{"formula": "CaRhPd", "sg": "Imma", "xc": "r2SCAN meta-GGA", "nearest neighbours (Rh–Rh) [Å]": 2.63, "nearest neighbours (Rh–Pd) [Å]": 2.69, "nearest neighbours (Ca–Pd) [Å]": 3.10}
{"formula": "Sr2Pd6As3", "sg": "P-62m", "xc": "r2SCAN meta-GGA", "nearest neighbours (Pd–As) [Å]": 2.50, "nearest neighbours (Sr–Pd) [Å]": 3.07}